First-principles data

| Crystal | Space group | System | Functional | Remark | Formation energy (EF = Eg/2) [eV] |
|---|---|---|---|---|---|
| Y4Ti3GeO14 | R-3m | Ti vacancy, in the growth that favours it most | r2SCAN with HSE06 band edges | - | 4.06 |
| LaBiCu2O2Se2 | P4mm | F on Se's site, site 1b at 0.5 0.5 0.82, in the growth that favours it most | r2SCAN with HSE06 band edges | - | 1.47 |
| Dy2O3 | P-3m1, No. 164 | O-site Cl, 1a site, fractional coordinates 0, 0, 0, growth limit where the defect forms most readily | r2SCAN with HSE06 band edges | - | 0.14 |
| ordered Hg0.5Zn0.5Te | P-4m2, No. 115 | H in an interstitial position, under the most favorable growth conditions for the defect | r2SCAN+rVV10 with HSE06 band edges | further charges may be stable | 1.66 |